Simulation summary

Task: estimate the HSE06 result for a complex of a substitutional Zn dopant and a substitutional Se dopant in silicon (charge +1, spin 1/2, about Cs symmetry, nucleus: Si with 1 Zn at 2.33 Å and 3 Si at 2.33 to 2.34 Å, 4.0 Å from the atom with the most spin) (remark: probably depends on the cell's size; rough, as it's sensitive to the k-mesh; the isotropic part lacks core polarization).
Answer: ²⁹Si HFC Axx (principal value of smallest magnitude) 8.56 MHz, ²⁹Si hyperfine parameter A2 (principal values ordered by magnitude) 11.9 MHz and ²⁹Si A-tensor eigenvalue of greatest magnitude 12.6 MHz

Task: estimate the HSE06 result for Si-site Cu in 3C-silicon carbide (3C polytype, charge -1, spin 1, about C3v symmetry, nucleus: Si with 4 C at 1.84 to 1.90 Å, 3.13 Å from the atom with the most spin, mean of 3 alike) (remark: the isotropic part lacks core polarization).
Answer: ²⁹Si HFC Axx (principal value of smallest magnitude) 9.17 MHz, ²⁹Si hyperfine parameter A2 (principal values ordered by magnitude) 9.47 MHz and ²⁹Si A-tensor eigenvalue of greatest magnitude 9.97 MHz